{"formula": "Ru2WZn", "sg": "Fm-3m, no. 225", "xc": "vdW-DF3-opt1", "volume [Å³ per atom]": 14}
{"formula": "Pd5Zn3", "sg": "Cmmm, no. 65", "case": "-3% equibiaxial strain in (010)", "xc": "r2SCAN", "density of states within about 0.2 eV of the Fermi level [states/eV per atom]": 0.304, "energy relative to the unstrained cell [meV/atom]": 19.60, "mean in-plane stress, positive in tension [GPa]": -7.851}
{"formula": "FeNiPd2", "sg": "P2/m, no. 10", "case": "at a pressure of 4 GPa", "xc": "MN15-L", "computed band gap [eV]": 0.0}
{"formula": "Al2SSe2", "sg": "I4_1md, no. 109", "case": "at a pressure of 1 GPa", "xc": "GLLB-SC", "computed band gap [eV]": 4.4}
{"formula": "KLi2InF6", "sg": "R-3", "xc": "GW (G₀W₀@r2SCAN)", "computed band gap [eV]": 9.9}
{"formula": "C2CrN3Ti4", "sg": "R3m, no. 160", "xc": "PBEsol", "computed band gap [eV]": 0.0}
{"formula": "KCN", "sg": "R3m", "case": "at 20 GPa", "xc": "TM", "volume [Å³ per atom]": 13}
{"formula": "MgNaSb", "sg": "P4/nmm, no. 129", "case": "+2% uniaxial deformation along [110], cell otherwise fixed", "xc": "PBEsol", "computed smallest direct gap [eV]": 1.113}
{"formula": "AlBaBr6", "sg": "Fm-3m, no. 225", "case": "at a pressure of 6 GPa", "xc": "PET-OMat-S (machine-learned potential)", "volume [Å³ per atom]": 38}
{"formula": "BaCa2Cd", "sg": "Cmcm", "xc": "SCAN", "density of states within about 0.2 eV of the Fermi level [states/eV per atom]": 1.131}
{"formula": "As2BIn3P2", "sg": "Cmm2, no. 35", "xc": "HSE06", "computed smallest direct gap [eV]": 1.139}
{"formula": "Cu5Ir", "sg": "P4/mmm, no. 123", "xc": "PBEsol", "volume [Å³ per atom]": 12}